Calculated properties

## B1 N1, primary N recoil, hexagonal BN structure, atom with 3 B neighbours, 192 atoms at 0 K, lattice from r2SCAN+rVV10, recoil direction [0 -1 1 0.32] (63° from a bond), passing 1.2 Å from the B atom 2.6 Å along the path, one run with a 24.8 eV recoil
RPBE on r2SCAN geometries results
remark: not checked against measurements
excess energy of the relaxed damaged cell over the undamaged cell: 10.56 eV

## InGaAs2, recoiling Ga atom, CuAu-ordered zinc blende structure, bonded to 4 As, 144-atom cell at 0 K, kicked about 3° off [001], 55° from pointing at a bonded neighbour, on a line that passes 1.9 Å from the As atom 4.6 Å ahead, one trajectory after a recoil of 14.3 eV
RPBE on r2SCAN geometries results
remark: not checked against measurements
excess energy of the relaxed damaged cell over the undamaged cell: 4.25 eV